DFT results

Task: estimate the GLLB-SC result for B₁₂GeC₂ (space group Cm) (+2.4% uniaxial strain along [001]) (remark: doubtful).
Answer: mean electron effective mass 0.40 m_e

Q: What does DFT (PBEsol) give for SrC2N2Se2 (space group C2/c) (on the lattice of SrC2N2S2)?
A: The mean electron effective mass is 1.33 m_e.

Q: What does DFT (PBEsol) give for ordered AlAs₀.₅Sb₀.₅ (space group P-4m2)?
A: The mean electron effective mass is 0.13 m_e.

Q: What does rSCAN give for Na2Be3S4 (space group P-6m2) (+2.4% biaxial strain in the (0001) plane)?
A: The mean electron effective mass is 0.56 m_e.

Q: What does DFT (PBEsol) give for ordered Cd₀.₅Zn₀.₅S (space group P3m1) (+1% biaxial strain in the (0001) plane)?
A: The mean electron effective mass is 0.14 m_e.

Q: What does RPBE give for Ga3PAs2 (space group P3m1) (+2.25% shear strain between [0001] and [1-100])?
A: The mean electron effective mass is 0.05 m_e.

Q: What does r2SCAN meta-GGA give for Tl₄V₂O₇ (space group P-3m1) (+1% uniaxial strain along [1-100]) (remark: doubtful)?
A: The mean electron effective mass is 1.39 m_e.

Task: estimate the DFT (PBEsol) result for Ba₃TiO₅ (space group I4/mcm) (at 8 GPa).
Answer: mean electron effective mass 1.23 m_e

Task: estimate the PBE+D3 result for rutile SnO₂ (-1% uniaxial strain along [100]).
Answer: mean electron effective mass 0.17 m_e
In the lab, unstrained SnO2 (P42/mnm) shows an electron mass of 0.3 m_e (density-of-states).

Task: estimate the DFT (PBE) result for BaPbTi₂O₆ (space group P4/mmm) (on the lattice of SrPbTi2O6) (remark: doubtful).
Answer: mean electron effective mass 0.65 m_e

Task: estimate the DFT (PBE) result for BaCaHf2O6 (space group P4/mmm).
Answer: mean electron effective mass 0.50 m_e

Task: estimate the r2SCAN meta-GGA result for vacancy-ordered double perovskite Cs₂HfI₆ (remark: doubtful).
Answer: mean electron effective mass 1.17 m_e

Q: What does r2SCAN+SOC give for HgBe3S2Se2 (space group Pmm2)?
A: The mean electron effective mass is 0.30 m_e.

Task: estimate the DFT (PBEsol) result for Sr₂ZrSnO₆ (space group P4/m) (-1% biaxial strain in the (110) plane).
Answer: mean electron effective mass 0.45 m_e

Q: What does optB88-vdW give for Hf3S4Se2 (space group P-3m1)?
A: The mean electron effective mass is 0.55 m_e.

Task: estimate the DFT (PBE) result for Sc₃V₃N₈ (space group P-6).
Answer: mean electron effective mass 2.02 m_e